| Formula | Space group | System | Theory | Result |
|---|---|---|---|---|
| cubic TiPd₇ intermetallic | Fm3̄m | +3% biaxial strain in the (001) plane | HISS | volume 15.1 Å³/atom |
| cubic MgAgCuIn intermetallic | F4̄3m | - | SCAN | energy of formation -0.14 eV/atom |